At the r²SCAN-L level, rhombohedral AlBP2 in R3m, #160 (1.5 GPa) shows a calculated band gap of 0.83 eV. According to DFT-HSE06, Sc2RuIr in Fm-3m has a calculated band gap of 0.00 eV.